First-principles data

According to HSE06-D3(BJ)//r2SCAN+rVV10, the reaction O-H* + SiMe3(OMe) + NH3 → O-SiMe3* + MeOH + NH3 (first ligand exchange) on α-cristobalite SiO2(101) surface with a single-silanol density of 4.9 nm⁻² (1.63 nm² simulation cell) (remark: not checked against measurements) has a joint adsorption energy of the two molecules in the pre-reaction state, bound if negative of -1.57 eV, an energy of reaction between isolated reactants and isolated products of -0.46 eV, a reaction energy at the most stable site found, from separated reactants to separated products of -0.59 eV, a reaction energy to the adsorbed product state, referenced to the separated reactants, before desorption of -1.49 eV and a total desorption energy of the two gaseous products of 1.02 eV.

At the rev-vdW-DF2//r2SCAN+rVV10 level, the etch step (*Si)SiF3 + HF(g) + NH3(g) → *SiH + NH3(g) + SiF4(g) (HF breaking the last Si-Si back bond, with NH3 as the proton's relay; once the site has reacted with 2 HF) on (2×1) Si(100) with H on every dimer atom, one each (in-plane supercell area: 1.18 nm2) (remark: not checked against measurements) shows a ΔEco-ads of the two molecules prior to reaction (negative means binding) of -0.92 eV, an E_rxn, isolated reactants to isolated products of -1.37 eV, a reaction energy to the adsorbed products, referenced to the separated reactants, excluding desorption of -1.78 eV and a total desorption energy of both gaseous products of 0.40 eV.